{"formula": "(100)-oriented ScRu₂P₂ surface", "sg": "I4/mmm, No. 139", "case": "7.9 Å film", "xc": "HSE", "remark": "doubtful: it includes the strain energy of another functional's geometry", "surface energy [J/m²]": 2.15}
{"formula": "BeH2", "sg": "I-42d", "case": "(110) surface, 11.1 Å film", "xc": "r²SCAN", "surface energy [J/m²]": 0.95}
{"formula": "(100)-oriented AgInGeO₄ surface", "sg": "I-4, No. 82", "case": "13.5 Å film", "xc": "DFT-LDA", "remark": "doubtful: it includes the strain energy of another functional's geometry", "surface energy [J/m²]": 0.89}
{"formula": "(010)-oriented TlInF₃ surface", "sg": "C2/m, No. 12", "case": "4.4 Å film", "xc": "HISS", "remark": "doubtful: it includes the strain energy of another functional's geometry", "surface energy [J/m²]": 0.21}
{"formula": "NbCo2Cu", "sg": "Fm-3m", "case": "(110) surface, 10.2 Å film", "xc": "HSE", "remark": "doubtful: it includes the strain energy of another functional's geometry", "surface energy [J/m²]": 2.80}
{"formula": "CaPd3Au2", "sg": "R-3m", "case": "(0001) surface, 21.0 Å film", "xc": "PET-OMat-S (machine-learned potential)", "surface energy [J/m²]": 0.92}
{"formula": "(110)-oriented BaB₆ surface", "sg": "Pm-3m, No. 221", "case": "15.0 Å film", "xc": "MACE-MPA-0 (machine-learned potential)", "surface energy [J/m²]": 1.88}
{"formula": "(010)-oriented Sc₂TiO₅ surface", "sg": "Cmcm, No. 63", "case": "10.2 Å film", "xc": "GGA-PBEsol", "surface energy [J/m²]": 1.13}